Computed values

| compound | system | method | remark | log10 of the uptake rate on Mo(110) over that on Si3N4 (150 °C) | log10 of the uptake rate on Mo(110) over that on Si3N4 (250 °C) | log10 of the uptake rate on Mo(110) over that on Si3N4 (350 °C) |
|---|---|---|---|---|---|---|
| bare Mo(110) versus amorphous Si3N4 with 4.3 NH2 and 4.3 NH per nm² | initial uptake of bis(ethylbenzene)molybdenum after the inhibitor acetylacetone (enol) (100 Pa; a layer with a one-molecule gap in each cell wherever it stays), precursor at 10 Pa | transition-state theory on r2SCAN+rVV10 (no better than guessing on published processes) | this method missed its lab check on sticking probabilities; first steps on ideal surfaces, not a film's selectivity; one patch of a glass that a learned potential made; the slab has a lower form; this approach missed its lab check on selectivity; uptake on Mo(110) may be too high; uptake on Si3N4 is rough | 15.1 | 12.3 | 10.5 |